| compound | symmetry | case | functional | remark | result |
|---|---|---|---|---|---|
| gas-phase reaction HN(CH3)2 + Si(NH2)(OSiH3)3 → NH3 + Si(OSiH3)3(N(CH3)2) | - | second reactant: a molecular model of an amino group on oxide; surface modeled: silicon oxynitride | PW6B95-D3(BJ)//ωB97X-D3(BJ) | not checked against measurements; part of the path wasn't followed, so the barrier may be higher | H(TS) − H(separated reactants) at 298 K on the singlet (S = 0) surface 86.0 kJ/mol |
| Al3Ni2 | P-3m1, no. 164 | interstitial W | LAK + defect scattering theory | not checked against measurements | direction-averaged residual resistivity per atomic percent in the dilute limit 50.3 μΩ cm per at.% |
| α-cristobalite SiO2(101) with 4.9 single silanols per nm² | - | C atom (in C7H12HfNS; bonded to H, 2 C and Hf; one of 5 alike) of the adsorbed product of the step O-Hf(C5H5)(NMe2)2* + H2S → O-Hf(C5H5)(NMe2)(SH)* + HNMe2 (earlier: HfCp(NMe2)3 binds at O-H and loses NMe2 as HNMe2), coverage 0.61 per nm² | HSE06 ΔSCF on r²SCAN+rVV10 geometries | not checked against measurements; the product may have lower forms | C 1s binding energy shift relative to C bonded to H, 2 C and Hf in gas-phase HfCp(NMe2)3 0.47 eV |
| Cu(Mn) Σ11 (332)/[1-10] symmetric tilt grain boundary, fcc Cu host with Mn at the boundary | - | most favorable segregation site, 1 solute per 1.20 nm² | DFT-r2SCAN | - | distance from the Mn solute to the nearest Cu atom 2.54 Å; Bader charge of the Mn solute 0.75 e; local magnetic moment of the Mn solute from Hirshfeld analysis 4.07 Bohr magnetons; Voronoi volume V_V of solute Mn 13.5 Å3 |
| amorphous In-Ga-Zn oxide (In:Ga:Zn = 4:1:1) | - | Ga atom (bonded to 4 O at 1.83 to 1.98 Å), defect-free, quenched sample 4 | LAK on r²SCAN geometries | such values missed their lab check; a learned potential made the glass | NQCC C_Q for Ga-71 -25.1 MHz |
| bare amorphous InGaZnO4 | - | surface Zn atom (bonded to 2 O, and to C of the adsorbate; 2.9 Å below the adsorbate-free surface's top heavy atom) beside intact adsorbed hexafluorobutadiene, coverage 0.86 per nm² | HSE06 ΔSCF on r²SCAN+rVV10 geometries | its lab check passed, but had no case like this; one small patch, and a learned potential made the glass; its calibration, in a metal, may not carry over; a bond of the surface opens | binding energy E_b of the zinc 2p3/2 level with respect to the vacuum level of the surface without adsorbates (calibrated to one measured line) 1027.75 eV |
| Co (cobalt) | P63/mmc, no. 194 | freestanding 0.64-nm-thick (10-10)-oriented thin film, 6-atomic-layer slab, Co termination on both sides, each cut 0.71 Å above the adjacent layer, 300 K, current ∥ [1-210] | DFT-PBEsol | not checked against measurements | conductance per unit width in the ballistic limit 10.2 G₀/nm; Sharvin conductance per unit cross section G_Sh/A 1.24 ×10¹⁵ S/m²; area-normalized ballistic conductance relative to bulk 1.11; σ/σ_bulk (same constant τ) 1.23; majority-spin fraction of the ballistic conductance 45 % |
| adsorbed Al(CH3) on the (111) surface of iridium | - | surface cell area 1.03 nm² | r²SCAN+rVV10//rev-vdW-DF2 | not checked against measurements; at best metastable in rev-vdW-DF2; a forced packing, past saturation | average formation energy per adsorbate at a coverage of 12.6 nm⁻², relative to bulk Al and gas-phase CH4 and H2 -0.38 eV |